DFT results

random hcp Ru0.5Re0.5 alloy by r2SCAN => lattice constant a 2.736 Å, lattice constant c 4.344 Å, mean Re-Re bond length 2.718 Å, mean Re-Ru bond length 2.710 Å, mean Ru-Ru bond length 2.707 Å
($\bar{1}$11)-oriented monoclinic ZrO$_2$ after surface hydroxylation (4.5 × 10¹⁴ OH/cm² in bridging sites), Hf atom (bonded to 4 Cl, and to 2 O of the surface) of intact adsorbed HfCl4, at a coverage of 0.75/nm² by r2SCAN ΔSCF on r2SCAN+rVV10 geometries (remark: not checked against measurements; a bond of the surface opens; less sure for a transition metal in a compound) => core-level Hf 4f7/2 binding-energy shift (relative to Hf bonded to 4 Cl in gaseous HfCl4) -2.52 eV, initial-state part of the Hf 4f7/2 shift (relative to Hf bonded to 4 Cl in gaseous HfCl4) -1.31 eV, final-state (screening) part of the Hf 4f7/2 shift (relative to Hf bonded to 4 Cl in gaseous HfCl4) -1.21 eV
RuAl (ruthenium monoaluminide) in Pm$\bar{3}$m, substitutional Cr on the Ru site at the [001](110) unstable stacking fault by PBEsol on r2SCAN geometries (remark: not checked against measurements; the straight path's top, though a path that relaxes sideways is lower) => segregation energy (on the site nearest the fault plane, negative if bound) -0.072 eV, segregation energy (on the lowest site near the fault, negative if bound) -0.053 eV
beta-Si3N4 in P63/m, Cr on Si's site, charge -1, spin 3/2, about Cs symmetry, nucleus: Si with 4 N at 1.68 to 1.74 Å, 3.1 Å from the atom with the most spin by DD-PBE0 on HSE06 geometries => net spin on the atom (in its Voronoi cell) 0.011 electrons
SrF2(111), reaction SrH* + F* + H2(g) → SrH2* + HF(g) at a top Sr atom (originally bonded to 7 F), 1.29 nm² cell by ωB97M-V//r2SCAN+rVV10 (remark: not checked against measurements) => reaction energy of the ligand's uptake 2.40 eV
Ta at the [1$\bar{1}$0]-tilt Σ11 (113) symmetric grain boundary in fcc Cu, on Cu sites, solute coverage 4.72 atoms/nm² by LAK + Landauer transport (remark: the same calculation in r2SCAN missed its lab check on pure metals' clean boundaries; may not be converged) => specific resistance added to the clean boundary's 0.87 fΩ m², specific resistance 0.937 fΩ m², mean electron reflection probability 51.5 %, Landauer conductance per area 0.5495 ×10¹⁵ S/m²
adsorbed CH$_3$CN on Co(0001) by detailed balance with unit sticking on rev-vdW-DF2 (remark: this method missed its lab check on binding energies) => log10 of the desorption rate constant in s⁻¹ (200 °C) -1.6, log10 of the desorption rate constant in s⁻¹ (300 °C) 1.6, log10 of the desorption rate constant in s⁻¹ (400 °C) 3.8
a-HfO$_2$/a-InGaZn$_4$O$_7$ stack, model's only O atom bonded to two Hf, one In and one Zn in the amorphous HfO2 in a stack by PBEsol on HSE06 geometries (remark: atoms' shifts narrowly missed their lab check; one small model of the interface; includes this model's interface dipole) => initial-state O 1s binding-energy shift (relative to the mean line inside the amorphous InGaZn4O7) -0.40 eV
Ir(CH$_2$CHCH$_2$)(CO)$_3$* + H* → Ir(CO)$_3$* + CH$_3$CHCH$_2$* on Ir(211) by r2SCAN+rVV10//rev-vdW-DF2 (remark: the same calculation in rev-vdW-DF2 missed its lab check; a lower minimum lies just before the saddle; only an estimate, as no saddle converged) => activation barrier from the separately adsorbed reactants 0.71 eV
AlN(0001) with 3 NH$_2$ + 1 NH$_3$ per four top-layer Al atoms, one on each, etch step *Al + *NH2 + HF(g) + HF(g) → *Al-F + HF(g) + NH3(g) (HF turning NH2 into NH3, with a second HF as the proton's relay), 1.00 nm² slab model by HSE06-D3(BJ)//r2SCAN+rVV10 (remark: not checked against measurements; the polar slab has an unscreened field) => co-adsorption energy of both molecules before reaction (negative if bound) -0.50 eV, reaction energy (from the separated reactants to the separated products) -1.56 eV, reaction energy (from the separated reactants to the adsorbed products, before desorption) -0.39 eV
10-cation-layer free-standing (11$\bar{2}$0) slab of hexagonal wurtzite ZnO (P63mc), H$_2$O coverage of 2 per 29 Å² on each side by r2SCAN+rVV10 (remark: not checked against measurements; sensitive to the arrangement of H) => mean bond length in cation layer 7 (counted from the face with the higher vacuum level) 1.969 Å, mean bond length in cation layer 8 (counted from the face with the higher vacuum level) 1.969 Å, mean bond length in cation layer 9 (counted from the face with the higher vacuum level) 1.972 Å, mean bond length in cation layer 10 (counted from the face with the higher vacuum level) 1.975 Å
[Co(H$_2$PO$_4$)(H$_2$O)$_5$]2+ cation in aqueous media, octahedral, singlet, ligand bound by 1 phosphoryl O, protonated at phosphoryl O ×2; ligand, in any protonation state: phosphate by ωB97M-V/SMD//B3LYP-D4 with no outer waters => HOMO energy -11.403 eV, LUMO energy (may be a diffuse state) -1.249 eV, continuum solvation energy -971.3 kJ/mol, dipole moment (about the center of mass) 15.45 D